Computed values

PBE0-D3(BJ) on r2SCAN+rVV10 geometries gives one H2 molecule in WO₃ (amorphous) (remark: not checked against measurements; a learned potential made the glass; its cells are open ones, with large voids; in some cells a structure isn't fully relaxed) a binding energy at the deepest site in the host (free gas as zero, negative if bound, median across 3 cells) of -0.14 eV.
rev-vdW-DF2 on r2SCAN+rVV10 geometries gives one H2 molecule in GeSe₂ (amorphous) (remark: not checked against measurements; a learned potential made the glass) a binding energy at the deepest site in the host (free gas as zero, negative if bound, median across 5 cells) of -0.13 eV.
r2SCAN+rVV10 predicts that one Xe atom in normal-density SiO₂ continuous random network generated by bond switching (remark: not checked against measurements; the glass is a bond-switching model) has a binding energy at the deepest site in the host (free gas as zero, negative if bound, median across 5 cells) of -0.27 eV and a ZPE-corrected solution energy at the most stable site (relative to the free gas, negative if bound, median of 5 cells) of -0.26 eV.